Task: estimate the r²SCAN result for Hf<sub>2</sub>Ge<sub>3</sub>Sb (P2<sub>1</sub>/m).
Answer: mass per unit volume 9.74 g/cm^3, signed distance to the hull of all other phases (positive above) 91 meV/atom, energy of cohesion 4.90 eV/atom and DOS at the Fermi level 0.27 per eV per atom

Q: What does r²SCAN give for Na<sub>4</sub>Sn<sub>2</sub>Si<sub>3</sub>O<sub>12</sub> (R-3c)?
A: The mass per unit volume is 3.88 g/cm^3, the signed distance to the hull of all other phases (positive above) is 5 meV/atom and the energy of cohesion is 5.25 eV/atom.

Task: estimate the r²SCAN result for CsLi<sub>3</sub>F<sub>4</sub> (P-62c).
Answer: mass per unit volume 3.12 g/cm^3, signed distance to the hull of all other phases (positive above) 44 meV/atom and energy of cohesion 4.17 eV/atom

Q: What does r2SCAN+rVV10 give for LaEuAsSe (P4/mmm)?
A: The mass per unit volume is 6.44 g/cm^3, the signed distance to the hull of all other phases (positive above) is 14 meV/atom, the energy of cohesion is 5.18 eV/atom and the DOS at the Fermi level is 0.49 per eV per atom.

Task: estimate the r²SCAN result for Pb<sub>3</sub>GeO<sub>5</sub> (P2<sub>1</sub>).
Answer: mass per unit volume 8.29 g/cm^3, signed distance to the hull of all other phases (positive above) -3 meV/atom and energy of cohesion 4.42 eV/atom

Q: What does r²SCAN give for La<sub>2</sub>Pt<sub>2</sub>Pb (P4/mbm)?
A: The mass per unit volume is 11.50 g/cm^3, the signed distance to the hull of all other phases (positive above) is -36 meV/atom, the energy of cohesion is 5.55 eV/atom and the DOS at the Fermi level is 0.46 per eV per atom.

Q: What does r2SCAN+rVV10 give for Sr<sub>3</sub>GaAlAs<sub>4</sub> (C2)?
A: The mass per unit volume is 4.56 g/cm^3, the signed distance to the hull of all other phases (positive above) is 1 meV/atom and the energy of cohesion is 3.88 eV/atom.

Task: estimate the r²SCAN result for AcPd2Al (Cmcm).
Answer: mass per unit volume 8.04 g/cm^3, energy of cohesion 4.55 eV/atom and DOS at the Fermi level 0.46 per eV per atom

Task: estimate the r2SCAN+rVV10 result for GaOCl (Pca2<sub>1</sub>).
Answer: mass per unit volume 3.44 g/cm^3, signed distance to the hull of all other phases (positive above) 2 meV/atom and energy of cohesion 4.20 eV/atom

Q: What does r²SCAN give for W<sub>12</sub>ZnC<sub>11</sub> (P-6m2)?
A: The mass per unit volume is 15.34 g/cm^3, the signed distance to the hull of all other phases (positive above) is 28 meV/atom, the energy of cohesion is 7.67 eV/atom and the DOS at the Fermi level is 0.15 per eV per atom.

Q: What does r²SCAN give for YPt2B (P6222)?
A: The mass per unit volume is 12.50 g/cm^3, the signed distance to the hull of all other phases (positive above) is -83 meV/atom, the energy of cohesion is 6.52 eV/atom and the DOS at the Fermi level is 0.20 per eV per atom.

Q: What does r²SCAN give for Ni<sub>5</sub>Be (Cmmm)?
A: The mass per unit volume is 8.35 g/cm^3, the signed distance to the hull of all other phases (positive above) is 57 meV/atom, the energy of cohesion is 4.61 eV/atom and the DOS at the Fermi level is 0.87 per eV per atom.